Simulation summary

1. La3N2Sn (space group Pmmn, No. 59), neutral missing N atom, N-rich chemical potentials: DFT (r2SCAN) defect formation energy 1.18 eV
2. AlMn2 (space group I4/mmm, No. 139): DFT (r2SCAN) energy of the cheapest swap of two unlike atoms 0.40 eV
3. HfN2Zn (space group P3m1, No. 156): r2SCAN+rVV10 (remark: no self-trapped carrier was found) hole self-trapping energy 0.00 eV
4. calcium orthogermanate (space group Pbam, No. 55): the study of doping limits (r2SCAN, against HSE06's band edges) p-type doping limit above the valence-band top 1.42 eV, n-type doping limit below the conduction-band bottom 0.83 eV
5. Ni15Sb4Zr (space group P4/mmm, No. 123), (115) facet: DFT (r2SCAN) adsorption energy of H2O by r2SCAN -0.98 eV, adsorption energy of NH3 by r2SCAN -1.20 eV, adsorption energy of H2O less that of NH3 by r2SCAN 0.225 eV
6. NpFe4Al8 (space group I4/mmm): DFT (r2SCAN) (remark: the magnetic order is undecided) largest atomic moment 3.45 μB, magnetisation 0.22 T, size of the spin polarisation at Fermi level 1 %, lead of parallel spins over the best other order -25 meV per magnetic atom
7. AgAlSe4Si (space group I-4, No. 82): r2SCAN+rVV10 shear modulus 16 GPa, Young's modulus 43 GPa
8. Al2Ge2Sr (space group P-3m1, No. 164): DFT (r2SCAN) energy of formation -0.49 eV per atom
9. BaO6W2 (space group C2/m, No. 12), (11-1) facet: DFT (r2SCAN) surface energy 0.50 J/m²
10. chalcopyrite magnesium silicon phosphide: HSE06 with spin-orbit coupling where it matters, at 300 K density-of-states mass of the holes in HSE06 0.46 mₑ
11. O8PbSr2V2 (space group R3m, No. 160): r2SCAN+U volume 14.2 Å³ per atom
12. Ca5Ge2Pb (space group I4/mcm, No. 140): r2SCAN+rVV10 theoretical band gap 0.00 eV
13. SmCrO3 (space group Pnma), (100) surface, on: cation: r2SCAN+U (remark: with the H2O and NH3 split) adsorption energy of H2O on a metal or metalloid ion less that of NH3 -0.52 eV
14. HfIr2 (space group I4_1/amd, No. 141), (116) facet: DFT (r2SCAN) surface energy 2.56 J/m²
15. CoNbSn (space group F-43m, No. 216), (331) facet, spin-unpolarized: DFT (r2SCAN) (remark: may be polar) surface energy 2.37 J/m²
16. ordered Ge0.5Si0.5S2 (space group I-4, No. 82), Sn substitutional on S: r2SCAN, against HSE06's band edges defect's donor level, below the conduction-band bottom 2.09 eV, defect's acceptor level, above the valence-band top 2.85 eV, defect's deepest level, from the nearer band edge 1.49 eV
17. MnTa4C2S4 (space group P2/m): r2SCAN+rVV10 shear modulus 80 GPa, Young's modulus 198 GPa
18. Ni2Mn3O8 (space group C2/m), neutral O vacancy, O-rich: r2SCAN+U defect formation energy 3.00 eV
19. ordered Mg7Ga0.5Al0.5 (space group P-6m2, No. 187): DFT (r2SCAN) density 2.11 g/cm³, energy above competing phases 29 meV/atom, cohesive energy 1.90 eV/atom, states at Fermi level 0.37 per eV per atom
20. Ba5SnIr4O18 (space group P1): DFT (r2SCAN) density 6.96 g/cm³, energy above competing phases 110 meV/atom, cohesive energy 5.07 eV/atom
21. stannite CuGaSe4Zn2 (space group I-42m, No. 121): NEVPT2 energy of Co²⁺'s ⁴T1(F) band 0.834 eV, energy of Co²⁺'s ⁴T1(P) band 2.35 eV
22. Ga2Sc5Tl (space group I4/mcm, No. 140), (102) facet: r2SCAN+rVV10 work function 3.90 eV
23. tephroite (manganese(II) orthosilicate): hybrid DFT (HSE06) largest atomic moment 4.26 μB, magnetisation 0.00 T, lead of parallel spins over the best other order -27 meV per magnetic atom [experimental value: ordered moment 4.33 μB (tephroite, single crystal, for Mn, 20 K, M2 site, antiferromagnetic component, in applied magnetic field, polarized neutron diffraction)]
24. ZrNb2C3 (space group P-3m1), rich: C: DFT (r2SCAN) surface energy of the lowest termination of the easiest face at the C-rich limit 1.59 J/m², work function of the lowest termination of the easiest face at the C-rich limit 3.46 eV